Calculations on Cs2MgZnAg2Se4 (C222, orthorhombic) with LAK (remark: doubtful: it includes the strain energy of another functional's geometry) yield an enthalpy of mixing ΔH_mix from the Cmme end members CsMgAgSe2 and CsZnAgSe2 of -1.328 meV per atom.